Calculated properties

We ran harmonic transition-state theory on RPBE//rev-vdW-DF2 on CO$_2$* dissociation to CO* + O* on O/Ru(10$\bar{1}$5) with an initial coverage of 8.9 O atoms/nm² (slab cell with a surface area of 1.35 nm²) (remark: the layer rearranges into a higher form than its reference, and a lower one may exist; the barrier may be too high, as the path starts above the reactants' lowest state; the search may have missed a lower arrangement of the layer) and found that its log10 of the reverse rate constant in s⁻¹ at 300 °C, per site at unit coverages is 7.1.

We ran DFT-PBEsol on the perovskite phase of SrTiO$_3$ (P$\bar{1}$ phase, (111) film, biaxial strain of -2%) (remark: not checked against measurements) and found that its strain energy relative to the unstrained cell is 48.8 meV per formula unit and its average in-plane stress (tensile positive) is -7.1 GPa.

We ran r2SCAN + SOC on RhGe (space group Pnma, No. 62) (geometry optimized at the r²SCAN level, axis convention b < a < c) and found that its Sharvin conductance per unit area through the (001) plane is 0.428 ×10¹⁵ S/m², its Sharvin conductance per unit area through the (100) plane is 0.306 ×10¹⁵ S/m², its Sharvin conductance per unit area through the (010) plane is 0.773 ×10¹⁵ S/m², its Sharvin conductance per unit area through the (110) plane is 0.687 ×10¹⁵ S/m², its Sharvin conductance per unit area through the (101) plane is 0.353 ×10¹⁵ S/m² and its Sharvin conductance per unit area through the (011) plane is 0.712 ×10¹⁵ S/m².

We ran transition-state theory on optB88-vdW//r2SCAN+rVV10 on (cyclopentadienyl)tris(dimethylamido)hafnium adsorbed on a full inhibitor layer of iodoethane (bound by EtI → C2H5* + I*; 1.7 per nm²) on amorphous HfO$_2$ surface with an OH density of 6.7 nm⁻² (in-plane cell area 1.19 nm²) (remark: not checked against measurements; one patch of a glass that a learned potential made; with estimated vibrations) and found that its Arrhenius E$_a$ for molecular desorption at 250 °C is 1.16 eV, its base-10 logarithm of the rate constant for desorption of the intact molecule in s⁻¹ at 150 °C is 5.2, its base-10 logarithm of the rate constant for desorption of the intact molecule in s⁻¹ at 250 °C is 7.9 and its base-10 logarithm of the rate constant for desorption of the intact molecule in s⁻¹ at 350 °C is 9.7.

We ran DFT (r2SCAN) on substitutional yttrium on the hafnium site in zircon-type HfSiO$_4$ (net charge -1 e) (remark: such values missed their lab check, which had only other elements; the frozen core may make Hf's shifts 10 to 20% too large) and found that its Hf 4f ΔBE (initial state, defective minus perfect crystal, 4-atom average at 3.6 Å from the defect center) is -0.34 eV.

We ran PBE0-D3(BJ)/SMD//B3LYP-D4 with no outer waters on the aqueous half-reaction [MnO4]⁻ + H⁺ + e⁻ ⇌ [MnO3(OH)]⁻ (remark: the same calculation in ωB97M-V/SMD missed its lab check; the method's mean absolute error on like measurements is 0.38 V) and found that its standard redox potential (vs. SHE) is 1.46 V.

We ran LAK on r2SCAN geometries on an In atom (bonded to 6 O at 2.09 to 2.37 Å) in non-crystalline InGaZnO$_4$ formed by cooling at 3 kelvin per picosecond (non-defective cell, melt-quench realization 7) (remark: such values missed their lab check, which had only other elements; a learned potential made the glass) and found that its ¹¹⁵In C_Q is 127 MHz.

When the bcc Mo(110) / L12 Zr3Al(111) junction (layers bottom-up, 18:4 surface cells, max. strain 2.3%, close-packed directions parallel) is calculated with PBEsol + Landauer transport (remark: the same calculation in r2SCAN missed its lab check on sharp joins of pure metals; an idealized interface), the specific resistance is 1.76 fΩ m², the mean electron reflectance for upward incidence from the lower Mo is 73.0 %, the averaged electron reflection probability from the overlying Zr$_3$Al side is 38.4 % and the Landauer conductance per unit cross-sectional area is 0.3175 ×10¹⁵ S/m².